Computed values

According to r²SCAN+rVV10, the band of the antisymmetric C-H stretch of CH3 bonded to Si (6 modes per cell) at the reacting site before the step O-SiMe3* + MgCp2 → O-Mg(C5H5)* + Si(C5H5)Me3 (earlier: SiMe3(NMe2) binds at O-H and loses NMe2 as HNMe2) on α-cristobalite SiO2(101) with 4.9 single silanols per nm² (1.6 nm² cell) has a mean length of the bonds involved in the stretch of 1.095 Å and a longitudinal Cartesian force constant between the bonded atoms of 30.0 eV/Å².